{"formula": "Al3FePd2", "sg": "P4/mmm", "xc": "DFT (PBEsol)", "bulk elastic modulus [GPa]": 178}
{"formula": "Ni2PdTi", "sg": "P4/mmm", "xc": "SevenNet-0 (machine-learned potential)", "remark": "doubtful: it relaxed to a cell whose proportions differ from the given one's by over 8%", "bulk elastic modulus [GPa]": 178}